Within PBEsol, MgBiO3 in R-3 (+1% biaxial strain in the (10-10) plane) is found to have an energy relative to the unstrained cell of 1.889 meV/atom and a mean in-plane stress, positive in tension of 2.220 GPa. K3NaS4O10 in Pm was studied in r²SCAN (remark: doubtful), where its electron effective mass equals 3.10 electron masses. BaSrAsSbO6 in #8 was studied in AFQMC, where its cohesive energy equals 4.720 eV/atom. NbAuAl2 in #123 was studied in PBEsol, where its elastic constant C13 equals 126.7 GPa, its elastic constant C33 equals 185.5 GPa, its elastic constant C44 equals 56.17 GPa, its Drude plasma energy (mean over directions) equals 4.826 eV, its Drude plasma energy (in the basal plane) equals 4.536 eV and its Drude plasma energy (along c) equals 5.357 eV.